- Ba2Cu2GaF12 [P-1]: DFT (r2SCAN) dNN(Cu–F) 1.85 Å, dNN(Ga–F) 1.85 Å, dNN(Ba–F) 2.69 Å
- NdCoC2 [Cc]: DFT (r2SCAN) closest C–C contact distance 1.37 Å, dNN(Co–C) 1.93 Å, dNN(Nd–C) 2.71 Å
- GaHfSbO6 [P4_2nm]: DFT (r2SCAN) dNN(Sb–O) 1.98 Å, dNN(Ga–O) 1.99 Å, dNN(Hf–O) 2.06 Å
- GaAl2C [P6_3/mmc]: DFT (r2SCAN) dNN(Al–C) 2.04 Å, dNN(Ga–Al) 2.87 Å
- rock-salt InN [Fm-3m]: DFT (r2SCAN) dNN(In–N) 2.33 Å
- Ba2SrTe3 [P-3m1]: r2SCAN+rVV10 dNN(Sr–Te) 3.37 Å, dNN(Ba–Te) 3.49 Å
- LaAl12O19 [P63mc]: DFT (r2SCAN) dNN(Al–O) 1.78 Å, dNN(La–O) 2.72 Å
- MgHfO3 [R3c]: DFT (r2SCAN) dNN(Hf–O) 2.03 Å, dNN(Mg–O) 2.05 Å
- GeF3 [Fm-3m]: DFT (r2SCAN) dNN(Ge–F) 1.80 Å
- Ba3Ti2O6 [I4/mmm]: DFT (r2SCAN) dNN(Ti–O) 1.92 Å, dNN(Ba–O) 2.79 Å
- Cd2Sn2SbP3 [C2]: r2SCAN+rVV10 dNN(Sn–P) 2.52 Å, dNN(Cd–P) 2.56 Å, dNN(Sn–Sb) 2.77 Å
- Ruddlesden-Popper K3Mn2F7: r2SCAN+U dNN(Mn–F) 2.09 Å, dNN(K–F) 2.57 Å
- CaFeO3 [P21/c]: r2SCAN+U dNN(Fe–O) 1.90 Å, dNN(Ca–O) 2.34 Å
- Pb5ZrTi4O15 [Cmm2]: DFT (r2SCAN) dNN(Ti–O) 1.74 Å, dNN(Zr–O) 1.97 Å, dNN(Pb–O) 2.47 Å
- YAgCr2O8 [I-4]: DFT (r2SCAN) dNN(Cr–O) 1.65 Å, dNN(Y–O) 2.39 Å, dNN(Ag–O) 2.46 Å
- urusovite (CuAlO(AsO4)): DFT (r2SCAN) dNN(As–O) 1.68 Å, dNN(Al–O) 1.75 Å, dNN(Cu–O) 1.95 Å
- BiCuP2Se6 [R-3]: r2SCAN+rVV10 dNN(P–Se) 2.18 Å, dNN(Cu–Se) 2.35 Å, dNN(Bi–Se) 2.90 Å
- ScCrTeO6 [P-31c]: r2SCAN+U dNN(Te–O) 1.93 Å, dNN(Cr–O) 1.98 Å, dNN(Sc–O) 2.15 Å
- Cs2PaF7 [C2/c]: DFT (r2SCAN) dNN(Pa–F) 2.16 Å, dNN(Cs–F) 2.97 Å
- cobalt pentlandite (Co9S8): DFT (r2SCAN) dNN(Co–S) 2.08 Å
- Sr4CoTiO8 [Cmmm]: r2SCAN+U dNN(Co–O) 1.87 Å, dNN(Ti–O) 1.94 Å, dNN(Sr–O) 2.48 Å
- BaAl(BO3)F2 [P6_3/m]: DFT (r2SCAN) dNN(B–O) 1.37 Å, dNN(Al–O) 1.79 Å, dNN(Al–F) 1.84 Å, dNN(Ba–F) 2.87 Å
- β-ZnC2O4: DFT (r2SCAN) dNN(C–O) 1.25 Å, dNN(Zn–O) 1.98 Å
- InS [R3m]: r2SCAN+rVV10 dNN(In–S) 2.61 Å
- BaReH9 [P6_3/mmc]: DFT (r2SCAN) dNN(Re–H) 1.66 Å, dNN(Ba–H) 2.77 Å
- AgV(SO4)2 [R-3]: r2SCAN+U dNN(S–O) 1.45 Å, dNN(V–O) 2.01 Å, dNN(Ag–O) 2.78 Å
- Mg2VO3 [Immm]: r2SCAN+U dNN(Mg–O) 2.08 Å, dNN(V–O) 2.13 Å
- KSrPO4 [Pnma]: DFT (r2SCAN) dNN(P–O) 1.54 Å, dNN(Sr–O) 2.57 Å, dNN(K–O) 2.66 Å
- CrNbO4 [C2/m]: r2SCAN+U dNN(Nb–O) 1.79 Å, dNN(Cr–O) 1.93 Å
- GdBiO4 [P21/c]: DFT (r2SCAN) dNN(Bi–O) 2.06 Å, dNN(Gd–O) 2.27 Å
- Cu3NbSeS3 [R3m]: DFT (r2SCAN) dNN(Nb–S) 2.31 Å, dNN(Cu–S) 2.33 Å, dNN(Nb–Se) 2.44 Å
- MgMnTi2O6 [R3]: r2SCAN+U dNN(Ti–O) 1.88 Å, dNN(Mg–O) 2.06 Å, dNN(Mn–O) 2.10 Å